Computed values

[r2SCAN] amorphous InGaZnO4 of low density (5.24 g/cm³), Zn atom (bonded to 4 O; to 5 O without the defect; 2.26 Å from the defect) at an O vacancy (charge +2; the missing O was bonded to 2 In and 2 Zn; nearest metals Zn at 2.3 Å, Zn at 3.1 Å, In at 3.1 Å and In at 3.2 Å) (remark: not checked against measurements; a learned potential made the glass; without the cell's charged background, about 0.2 eV higher per unit of positive charge; with the core hole its sign may differ): Zn 1s XPS binding energy shift (initial-state approximation) referenced to the mean of all Zn sites in the defect-free film = 0.30 eV, change in the atom's initial-state Zn 1s binding energy on introducing the defect = -0.12 eV